Simulation summary

According to DFT-PBE, PtNiSi2 [Pmc21] has an electronic DOS in a window of about ±0.2 eV centered on the Fermi energy of 0.237 states/eV per atom.
At the DFT-PBEsol level, HfCoSi [#216] shows an electronic DOS in a window of about ±0.2 eV centered on the Fermi energy of 1.451 states/eV per atom, an average vF of 1.712 10⁵ m/s, a spin polarization around the Fermi energy of -24.13 %, a polycrystalline shear modulus in the Voigt-Reuss-Hill approximation of 50.09 GPa, a Hill Young's modulus EH of 136.5 GPa and a c11 of 265.4 GPa.